First-principles data

PET-OMat-S (machine-learned potential) gives Ag2CuInS4 [Aem2, #39] a bulk modulus B of 61 GPa.

DFT-r2SCAN gives Mg4Pt2PdIn [R-3m, #166] a bulk modulus B of 101 GPa.

PET-OMat-S (machine-learned potential) predicts that TiV3Mn4 [C2/m, #12] has a bulk modulus B of 206 GPa.

BEEF-vdW predicts that MnPtO4 [C2/m, #12] has a bulk modulus B of 56 GPa.

DFT-r2SCAN gives Y4Ir7Pb6 [Im-3m] a bulk modulus B of 139 GPa.

DFT-PBEsol gives Mn3Fe2Pd [P3m1] (on the lattice of Mn3Fe2Ni) a bulk modulus B of 364 GPa.

DFT-PBEsol gives TaAg5 [C2/m, #12] a bulk modulus B of 141 GPa.

PET-MAD-S 1.6 (machine-learned potential) gives LiLaPt2Al2 [P-3m1, #164] a bulk modulus B of 82 GPa.

DFT-PBEsol gives ordered Cs0.5K2.5As [P3m1, #156] a bulk modulus B of 14 GPa.

MACE-MPA-0 (machine-learned potential) predicts that Rh5Ni3 [I-4m2] has a bulk modulus B of 238 GPa.

PET-OMAD-S (machine-learned potential) gives Sc2SbSe [Pmmn, #59] a bulk modulus B of 75 GPa.

MACE-MPA-0 (machine-learned potential) predicts that YNi7Al4 [Pm] has a bulk modulus B of 119 GPa.

PET-OMAD-S+D3(BJ) (machine-learned potential) predicts that BeCd6Te7 [R3, #146] has a bulk modulus B of 47 GPa.

SevenNet-0 (machine-learned potential) gives ordered Hg0.4Mg0.6S0.8Se0.2 [R3m, #160] a bulk modulus B of 48 GPa.

SOGGA predicts that Cd5HgSe4Te2 [P3m1, #156] has a bulk modulus B of 49 GPa.

DFT-PBEsol gives Mn2Ti2CSi2 [I4/mmm, #139] a bulk modulus B of 197 GPa.